{"formula": "GeN3Cl", "sg": "P2_1/m, no. 11", "case": "at the lattice parameters of PbN3Cl", "xc": "GGA-PBEsol", "remark": "without LO-TO splitting", "top zone-centre optical mode [cm^-1]": 2112}
{"formula": "Ga3BN2P2", "sg": "P3m1, no. 156", "case": "at the lattice parameters of Al3BN2P2", "xc": "GGA-PBEsol", "remark": "without LO-TO splitting", "top zone-centre optical mode [cm^-1]": 890}
{"formula": "KBiS2", "sg": "R3m, no. 160", "case": "under 3 GPa", "xc": "GGA-PBEsol", "remark": "without LO-TO splitting", "top zone-centre optical mode [cm^-1]": 268}
{"formula": "Nb3WO8", "sg": "Pm-3m, no. 221", "case": "+1.6% axial strain in the [111] direction", "xc": "HSE", "remark": "without LO-TO splitting", "top zone-centre optical mode [cm^-1]": 629}
{"formula": "AlGaSnI6", "sg": "R3, no. 146", "xc": "HSE06+D3(BJ)", "remark": "without LO-TO splitting", "top zone-centre optical mode [cm^-1]": 385}
{"formula": "HfPtAl", "sg": "P63/mmc", "xc": "HSE", "remark": "without LO-TO splitting", "top zone-centre optical mode [cm^-1]": 364}
{"formula": "CaBi2HfO6", "sg": "R3, no. 146", "case": "(0001) biaxial strain, ε = -2.4%", "xc": "GGA-PBEsol", "remark": "without LO-TO splitting", "top zone-centre optical mode [cm^-1]": 658}
{"formula": "In2Al2N3As", "sg": "Cm, no. 8", "xc": "GGA-PBEsol", "remark": "without LO-TO splitting", "top zone-centre optical mode [cm^-1]": 663}
{"formula": "CuSn", "sg": "P6/mmm, no. 191", "xc": "SOGGA", "remark": "without LO-TO splitting", "top zone-centre optical mode [cm^-1]": 209}
{"formula": "1T-HfSe2", "case": "+0.5% axial strain in the [0001] direction", "xc": "rev-vdW-DF2", "remark": "without LO-TO splitting", "top zone-centre optical mode [cm^-1]": 215}
{"formula": "LaAu5", "sg": "P4/mmm, no. 123", "xc": "GGA-PBEsol", "remark": "without LO-TO splitting", "top zone-centre optical mode [cm^-1]": 132}
{"formula": "Sn2Pb2CGe3", "sg": "Pmm2, no. 25", "xc": "r²SCAN", "remark": "without LO-TO splitting", "top zone-centre optical mode [cm^-1]": 403}
{"formula": "rocksaline MgMoN2", "case": "+2% axial strain in the [0001] direction", "xc": "AM05", "remark": "without LO-TO splitting", "top zone-centre optical mode [cm^-1]": 768}
{"formula": "Ga7PAs6", "sg": "I-4m2, no. 119", "xc": "r²SCAN", "remark": "without LO-TO splitting", "top zone-centre optical mode [cm^-1]": 358}
{"formula": "TiMoRu3Co3", "sg": "P-4m2, no. 115", "xc": "GGA-PBEsol", "remark": "without LO-TO splitting", "top zone-centre optical mode [cm^-1]": 266}
{"formula": "Li2GeTe3", "sg": "Imm2, no. 44", "xc": "BLYP", "remark": "without LO-TO splitting", "top zone-centre optical mode [cm^-1]": 300}
{"formula": "PtZnF6", "sg": "R-3", "xc": "GGA-PBEsol", "remark": "without LO-TO splitting", "top zone-centre optical mode [cm^-1]": 608}
{"formula": "Mg3PtSi3Ge2", "sg": "P-62m", "xc": "GGA-PBEsol", "remark": "without LO-TO splitting", "top zone-centre optical mode [cm^-1]": 324}
{"formula": "NaCaBi", "sg": "F-43m, no. 216", "xc": "DFT-LDA", "remark": "without LO-TO splitting", "top zone-centre optical mode [cm^-1]": 169}
{"formula": "FrCsAgScCl6", "sg": "F-43m", "xc": "PET-MAD-S 1.6 (machine-learned potential)", "remark": "without LO-TO splitting", "top zone-centre optical mode [cm^-1]": 291}
{"formula": "Al3BNP3", "sg": "Cm", "xc": "SOGGA", "remark": "without LO-TO splitting", "top zone-centre optical mode [cm^-1]": 741}
{"formula": "Rb2TiCl4Br2", "sg": "I4/mmm, no. 139", "xc": "DFT-LDA", "remark": "without LO-TO splitting", "top zone-centre optical mode [cm^-1]": 347}
{"formula": "double perovskite Sr2AlTaO6", "sg": "Fm-3m", "xc": "r²SCAN", "remark": "without LO-TO splitting", "top zone-centre optical mode [cm^-1]": 868}
{"formula": "Ba2RhTaO6", "sg": "Fm-3m, no. 225", "xc": "PET-MAD-S 1.6 (machine-learned potential)", "remark": "without LO-TO splitting", "top zone-centre optical mode [cm^-1]": 796}